Computed values

A surface Al atom (bonded to 4 O; 3.0 Å below the surface's top heavy atom; one of 4 alike) of non-crystalline Al2O3 carrying 7.2 OH per nm² of surface was studied in PBEsol ΔSCF on r2SCAN+rVV10 geometries (remark: one small patch, and a learned potential made the glass; the surface is metastable, as it has a lower form; its calibration, in a metal, may not carry over), where its core-level Al 2p3/2 binding energy (from the vacuum level, calibrated to one measured line) equals 79.10 eV.